{"formula": "Sc2Ir5B2P", "sg": "P4/mbm", "xc": "r²SCAN", "CIELAB lightness": 77, "redness (a*)": -3, "b* value": 1, "C*ab": 3}
{"formula": "Li2PdTeO6", "sg": "R3", "xc": "r²SCAN", "2p orbital population per O atom (occupied states)": 5.0, "O 2p-band center vs. VBM (occupied states) [eV]": -2.64}